Computed values

Formula	Space group	Theory	Remark	Result
triclinic TaS2IBr	P-1, triclinic	rVV10	doubtful	harmonic average of the effective mass of holes over crystal directions 1.637 m0
Fr2Mn2BrCl5	Amm2	HSE06	not the ground state	mean atomic volume 32.0 Å3/atom